According to rev-vdW-DF2, the reaction CH3OH* → CH3O* + H* on Rh(211) precovered with 1.7 (Cp) per nm² (1.78 nm² cell) (remark: the search may have missed a lower arrangement of the layer) has a O-H distance in the transition state (breaking bond) of 1.35 Å, a magnitude of the transition state's imaginary frequency (rigid slab) of 1141 cm-1, a net Bader charge on the adsorbate in the transition state of -0.24 e and a zero-point correction to the forward barrier of -0.21 eV.

According to rev-vdW-DF2, the reaction CH3OH* → CH3O* + H* on Ir(111) precovered with 2.9 PF3 per nm² (1.03 nm² cell) has a O-H distance in the transition state (breaking bond) of 1.45 Å, a magnitude of the transition state's imaginary frequency (rigid slab) of 948 cm-1, a net Bader charge on the adsorbate in the transition state of -0.18 e and a zero-point correction to the forward barrier of -0.20 eV.

According to rev-vdW-DF2, the elementary step H2O(ads) + I(ads) → HI(ads) + OH(ads) on η2-CuAl(001) (Al/Cu termination, axes b < c < a) has a O-H distance in the transition state (breaking bond) of 2.57 Å, a H-I distance in the transition state (forming bond) of 1.66 Å, a magnitude of the transition state's imaginary frequency (rigid slab) of 315 cm-1, a net Bader charge on the adsorbate in the transition state of -0.91 e and a zero-point correction to the forward barrier of -0.18 eV.

At the rev-vdW-DF2 level, H2O(ads) → OH(ads) + H(ads) over O-precovered (13.4 per nm²) Ru/Si-terminated RuSi(110) of the CsCl type (periodic surface cell of 0.97 square nanometres) (remark: the layer has a lower arrangement that the search missed; the surface itself rearranges; the layer rearranges into a higher form than its reference, and a lower one may exist; may include a further rebuilding of the surface) shows a O-H distance in the transition state (breaking bond) of 1.23 Å, a magnitude of the transition state's imaginary frequency (rigid slab) of 911 cm-1, a net Bader charge on the adsorbate in the transition state of -0.31 e and a zero-point correction to the forward barrier of -0.19 eV.

According to rev-vdW-DF2, the reaction OH* → H* + O* on Si/Ti-terminated C54-TiSi2(131) (axes a < b < c) (remark: the surface itself rearranges) has a O-H distance in the transition state (breaking bond) of 1.36 Å, a magnitude of the transition state's imaginary frequency (rigid slab) of 1194 cm-1, a net Bader charge on the adsorbate in the transition state of -1.16 e and a zero-point correction to the forward barrier of -0.13 eV.